Calculated properties

With rev-vdW-DF2, we obtain for Al(C2H5)Cl* → AlCl* + C2H5* on Al/Ir-terminated IrAl(110) an Al-C bond length in the transition state (breaking bond) of 2.78 Å, a TS imaginary mode frequency with a frozen slab (absolute value) of 51 cm^-1, a q_Bader(ads) at the TS of 0.77 e and a ZPE difference between transition state and initial state of -0.01 eV.